First-principles data

We ran HISS on a Lu_{Y} center in yttrium copper oxide (YCu2O4) (I41/a) (1 in 4) and found that its total spin magnetic moment of the cell is 4 μB and its largest single-site spin moment (m_max) is 0.723 μB.

When Cu2HgGeS2Se2 (C2) is calculated with DFT (r2SCAN), the a is 12.11 Å, the b is 5.643 Å and the lattice parameter c is 5.657 Å.

When a neutral Ta_{Sn} center in intermetallic TaSn2 (I4/mcm) (24-atom cell, Sn-rich) is calculated with DFT (r2SCAN), the defect formation enthalpy ΔHf is 0.9 eV.

We ran DFT (r2SCAN) on a neutral O_{i} center in hafnium titanium carbide (Hf7TiC8) (P4/mmm) (32-atom cell, from the pure elements) and found that its defect formation enthalpy ΔHf is 0.6 eV.

We ran DFT (r2SCAN) on a neutral V_{Sc} center in intermetallic ScAgZn2 (Fm-3m) (32-atom cell) and found that its mean radial shift ⟨Δr⟩ of the defect's first neighbours (negative if inward) is -0.299 Å and its maximum atomic displacement in the host lattice is 0.299 Å.

We ran DFT (r2SCAN) on a La_{Sr} center (next to 1 Br, 2 Cl and 3 P) in Sr4P2ClBr (P2/m) (1 in 16) and found that its a is 7.656 Å, its b is 4.426 Å, its lattice parameter c is 7.667 Å, its doped-site bond distance d_avg, averaged over the 6 nearest neighbours is 3.099 Å and its volumetric strain based on volume per atom is -1.419 %.

We ran DFT (r2SCAN) on a C_{Ge} center (next to 4 Ge, 2 Mo, 1 Si and 3 W) in WMo2Ge4Si2 (Fmm2) (25% C) and found that its average DOS within approximately ±0.4 eV of the Fermi level is 0.357 states/eV per atom.

When a Fe_{Si} center (site 1 of 3) in SiO2 (C2/m) (1 in 12) is calculated with BEEF-vdW, the total spin magnetic moment of the cell is 4 μB and the largest single-site spin moment (m_max) is 3.085 μB.

We ran PET-MAD-S 1.6 (machine-learned potential) on Ra2GeO4(001) (I4/mmm) (6.7 Å film) and found that its surface energy per unit area is 0.3 J m-2.

We ran hybrid DFT (HSE06) on a Pd_{Ca} center (site 1 of 2) in calcium vanadium oxide (Ca3V2O8) (C2/m) (1 in 12) (remark: doubtful: the cell's symmetry or starting geometry may have kept it from a lower structure) and found that its doped-site bond distance d_avg, averaged over the 6 nearest neighbours is 2.287 Å.

When Sn substituting for Pb (site 1 of 4) in Pb7Se2Te5 (P-1) (1 in 14) is calculated with AM05 (remark: doubtful: it includes the strain energy of another functional's geometry), the ΔE_sub is 0.2 eV.

We ran DFT (LDA) on a Pt_{Ni} center in hafnium zirconium nickel germanide (HfZrNi2Ge4) (P4mm) (1 in 8) (remark: doubtful: it includes the strain energy of another functional's geometry) and found that its ΔE_sub is 0.0 eV.

We ran hybrid DFT (HSE06) on Se substituting for As in CoAsTe (P213) (1 in 16) (remark: doubtful: it includes the strain energy of another functional's geometry) and found that its ΔE_sub is 0.4 eV.

We ran hybrid DFT (HSE06) on a (100) slab of yttrium telluride (Y2Te3) (Fddd) (8.6 Å film) and found that its ionization potential (IP) is 5.4 eV.

We ran DFT-PBEsol on intermetallic Ru4Ni3(001) (C2/m) (7.6 Å film) and found that its theoretical Eg is 0.0 eV.

When intermetallic SrMgAu5 (I-4m2) is calculated with hybrid DFT (HSE06), the average DOS within approximately ±0.2 eV of the Fermi level is 0.308 states/eV per atom.

We ran optPBE-vdW on a (0001) slab of scandium telluride (Sc2Te3) (R-3c) (6.6 Å film) and found that its ionization potential (IP) is 4.9 eV.

We ran DFT (r2SCAN) on Zn substituting for Cd (site 3 of 3) in Cd4STe3 (Pmn21) (1 in 16) and found that its theoretical largest energy gap near the Fermi level is 1.220 eV and its theoretical HOMO-LUMO gap is 1.220 eV.

When niobium rhodium silicide (NbRh5Si) (P4/mmm) is calculated with DFT (r2SCAN), the a is 3.921 Å and the lattice parameter c is 6.586 Å.

We ran DFT-PBEsol on a Cl_{Te} center in a sheet of Sc2PTe2 (12.5% Cl) and found that its average DOS within approximately ±0.4 eV of the Fermi level is 0.436 states/eV per atom.

When the (100) surface of Na3TaS4 (I-42m) (9.2 Å film) is calculated with HISS, the ionization potential (IP) is 6.6 eV.

We ran r²SCAN+SOC on intermetallic LaAu2ZnAl(100) (I-4m2) (6.3 Å film) and found that its average DOS within approximately ±0.2 eV of the Fermi level is 0.646 states/eV per atom.

When intermetallic Ag3Zn3Al(0001) (P63/m) (4.4 Å film) is calculated with DFT-PBEsol, the surface energy per unit area is 1.0 J m-2.

When the (010) surface of Sr2YSbO6 (P21/c) (5.9 Å film) is calculated with DFT-PBEsol, the theoretical Eg is 2.3 eV.